Calculations on In2AsSb (P3m1, trigonal) with DFT-PBEsol (remark: without LO-TO splitting) yield a highest phonon wavenumber at q = 0 (without LO–TO splitting) of 202 cm-1.